First-principles data

crystal; symmetry; system; functional; remark; result
α-Al2O3; R-3c; C on O's site next to N on O's site, charge 0, spin 1/2, about C1 symmetry, nucleus: Al with 5 O at 1.87 to 2.00 Å and 1 C at 2.04 Å, 2.04 Å from the atom with the most spin; r2SCAN on HSE06 geometries; -; "²⁷Al quadrupolar coupling constant -6.66 MHz; integrated spin magnetization in the atom's Voronoi volume 0.026 electrons"
2H-aluminum nitride; -; Ge_N, charge +1, spin 1, about Cs symmetry, nucleus: Al with 3 N at 1.86 to 1.88 Å and 1 Ge at 2.28 Å, 2.28 Å from the atom with the most spin; DD-PBE0 on HSE06 geometries; the sign means little, as η is near 1; ²⁷Al quadrupolar coupling constant -4.76 MHz